| formula | symmetry | system | theory | remark | result | experiment |
|---|---|---|---|---|---|---|
| GeSb<sub>2</sub>Se<sub>4</sub> | R3m | - | rev-vdW-DF2 | doubtful: the gap is so narrow that the bands may be inverted | hole mass (harmonic mean over directions) 0.146 m_e | - |
| (110)-oriented cubic AlAs surface | - | d<sub>slab</sub> = 4.1 Å | PBE+D4 | - | electron affinity 3.7 eV | AlAs (F-43m): electron affinity = 3.5 eV (300 K) |